We ran r2SCAN+rVV10 on a Fe (110)/InSbS3 (001) junction and found that its minimum distance across the interface d_min is 2.17 Å and its dipole-induced potential shift at the interface is 0.286 eV. When a TiW (110) [bcc (110)]/zinc-blende BN (110) junction is calculated with r2SCAN+rVV10, the minimum distance across the interface d_min is 1.97 Å and the dipole-induced potential shift at the interface is -0.639 eV. We ran r2SCAN+rVV10 on a PbZrO3 (001)/Sr2In2O5 (100) junction and found that its minimum distance across the interface d_min is 1.96 Å. When a Pt (100)/NaI (100) junction is calculated with r2SCAN+rVV10, the minimum distance across the interface d_min is 2.68 Å and the dipole-induced potential shift at the interface is 2.37 eV.